First-principles data

| Formula | Space group | Case | Method | Computed minimum direct band gap [eV] |
|---|---|---|---|---|
| triclinic Al2MgH8 | P1, no. 1 | spin-paired calculation | vdW-DF-cx | 3.41 |